First-principles data

peracetic acid oxidation of the Ge–Ge bond of the Ge model cluster Ge(OH)F2–GeH3 in water, 3 extra explicit H2O, [etchant] = 1 M, multistep oxidation pathway / ωB97M-V/SMD//B3LYP-D4 (remark: this method missed its lab check; B3LYP-D4 and ωB97M-V disagree, so the saddle may be misplaced; ωB97M-V's barriers for Ge and SiGe are far above those from measured etch rates) / Δ‡G at 25 °C (greatest increase from the reactants or any preceding local minimum): 94.5 kJ/mol / base-10 logarithm of the per-bond Eyring rate in s⁻¹ at 25 °C and an etchant concentration of 1 mol L⁻¹: -3.8 / log10 k_Eyring (second order, per bond, k in L mol⁻¹ s⁻¹, dilute limit, 25 °C): -3.8
the aqueous cleavage of the Si-O bond of Si(OH)3-OAl(OH)2(H2O) (a cluster model of a silicate of Al) by HF2⁻, 3 further explicit waters, etchant at 1 mol/L, associative path / ωB97M-V/C-PCM//B3LYP-D4 (remark: this method missed its lab check; the metal has fewer neighbors than in many solids, so may react far more easily than its film; the metal may hold too few waters; forms with a further bridge, which can be much lower, were left out) / Δ‡G at 25 °C (greatest increase from the reactants or any preceding local minimum): 56.4 kJ/mol / base-10 logarithm of the per-bond Eyring rate in s⁻¹ at 25 °C and an etchant concentration of 1 mol L⁻¹: 2.9
rupture of the Si–N bond of Si(NH2)F2-NHSiH3 (a molecular model of silicon nitride) by the OH⁻ anion together with the N(CH3)4⁺ cation in water, with 3 extra waters treated explicitly, 1 mol L⁻¹ preassembled etchant, via an associative path other than the lowest path identified / PBE0-D3(BJ)/SMD//B3LYP-D4 (remark: this method missed its lab check; ωB97M-V's Si-N barriers are far below those from measured etch rates) / Δ‡G at 25 °C (greatest increase from the reactants or any preceding local minimum): 49.0 kJ/mol
reaction of H3PO4 with Sc(OH)F(H2O)–NHSc(OH)2(H2O) (model compound for ScN) that cleaves the Sc–N linkage in aqueous solution, 3 additional explicit water molecules, 1 M etchant, pathway in which the metal first binds the incoming group / PBE0-D3(BJ)/SMD//B3LYP-D4 (remark: this method missed its lab check; the metal has fewer neighbors than in many solids, so may react far more easily than its film; the metal may hold too few waters; ωB97M-V's barriers on metals are below measured ones; forms with a further bridge, which can be much lower, were left out) / overall free-energy barrier ΔG‡ (25 °C, largest climb from the reactants or any earlier minimum, even an off-pathway one): 50.6 kJ/mol / base-10 logarithm of the per-bond Eyring rate in s⁻¹ at 25 °C and an etchant concentration of 1 mol L⁻¹: 3.9
aqueous cleavage of the Ge-O bond of Ge(GeH3)(OH)2-OGeH3 (a cluster model of germanium's native oxide) by HF with H3O⁺, microsolvated by 3 additional H2O, c(preassociated etchant) = 1 mol/L, associative path / ωB97M-V/SMD//B3LYP-D4 (remark: this method missed its lab check) / Δ‡G at 25 °C (greatest increase from the reactants or any preceding local minimum): 21.5 kJ/mol / log10 of the Eyring rate constant per bond (s⁻¹) at 25 °C and 1 M preassociated etchant: 9.0
Ti–N bond cleavage in TiF3-NH2 (a cluster model of the oxidized titanium nitride surface) by F⁻ in aqueous solution, 3 additional explicit water molecules, 1 M etchant, pathway in which the metal first binds the incoming group / ωB97M-V/C-PCM//B3LYP-D4 (remark: this method missed its lab check; the metal has fewer neighbors than in many solids, so may react far more easily than its film; the metal may hold too few waters; ωB97M-V's barriers on metals are below measured ones) / Δ‡G at 25 °C (greatest increase from the reactants or any preceding local minimum): 43.0 kJ/mol / base-10 logarithm of the per-bond Eyring rate in s⁻¹ at 25 °C and an etchant concentration of 1 mol L⁻¹: 5.3
the aqueous cleavage of the Ge-O bond of GeF3-OSiH3 (a cluster model of SiGe's oxide) by HF with H3O⁺, 3 further explicit waters, etchant at 1 mol/L, its parts already together, associative path / ωB97M-V/SMD//B3LYP-D4 (remark: this method missed its lab check; the vibrations don't confirm a saddle) / Δ‡G at 25 °C (greatest increase from the reactants or any preceding local minimum): 33.8 kJ/mol / log10 of the Eyring rate constant per bond (s⁻¹) at 25 °C and 1 M preassociated etchant: 6.9
reaction of H3PO4 with WO2(OH)–OWO2OH (model compound for WO3) that cleaves the W–O linkage in aqueous solution, no additional explicit waters, 1 M etchant, path with the incoming group binding the metal first / PBE0-D3(BJ)/SMD//B3LYP-D4 (remark: this method missed its lab check; rough, as its top isn't a saddle; the metal has fewer neighbors than in many solids, so may react far more easily than its film; the metal may hold too few waters; ωB97M-V's barriers on metals are below measured ones; forms with a further bridge, which can be much lower, were left out) / Δ‡G at 25 °C (greatest increase from the reactants or any preceding local minimum): 24.9 kJ/mol / base-10 logarithm of the per-bond Eyring rate in s⁻¹ at 25 °C and an etchant concentration of 1 mol L⁻¹: 8.4
aqueous Al-O scission with H2PO4⁻ as the etching species (Al(OH)2(H2O)-OAl(OH)2(H2O) cluster for Al2O3), 3 additional explicit waters, etchant concentration 1 mol L⁻¹, via initial coordination of the entering ligand to the metal, not the lowest route located / LC-ωPBE-D3(BJ)/SMD//B3LYP-D4 (remark: this method missed its lab check; the metal has fewer neighbors than in many solids, so may react far more easily than its film; the metal may hold too few waters; ωB97M-V's barriers on metals are below measured ones; forms with a further bridge, which can be much lower, were left out) / Δ‡G at 25 °C (greatest increase from the reactants or any preceding local minimum): 32.1 kJ/mol
GeH2(OH)-SiH3 + NH4⁺/F⁻ (aqueous Ge–Si cleavage, SiGe cluster model), with 3 additional explicit waters, etchant as a preformed complex at 1 M, direct adduct-free alternative to the lowest pathway located / ωB97M-V/SMD//B3LYP-D4 (remark: this method missed its lab check; rough, as a constrained structure stands in for a saddle; ωB97M-V's barriers for Ge and SiGe are far above those from measured etch rates) / Δ‡G at 25 °C (greatest increase from the reactants or any preceding local minimum): 138.1 kJ/mol
Si–N bond cleavage in water of the SiON model cluster Si(OSiH3)2(NH2)–NHSiH3 by F⁻ accompanied by NH4⁺, with 3 extra waters treated explicitly, 1 mol L⁻¹ preassembled etchant, via an associative path other than the lowest path identified / ωB97M-V/SMD//B3LYP-D4 (remark: this method missed its lab check; ωB97M-V's Si-N barriers are far below those from measured etch rates) / Δ‡G at 25 °C (greatest increase from the reactants or any preceding local minimum): 48.3 kJ/mol
Si(SiH3)2F-H + H2O2 + HCl reaction in water oxidizing the Si-H bond (silicon cluster model), 3 extra waters included explicitly, relative to the preassociated etchant at 1 M, multistep oxidation path / PBE0-D3(BJ)/SMD//B3LYP-D4 (remark: this method missed its lab check) / Δ‡G at 25 °C (greatest increase from the reactants or any preceding local minimum): 104.1 kJ/mol / log10 of the Eyring rate constant per bond (s⁻¹) at 25 °C and 1 M preassociated etchant: -5.4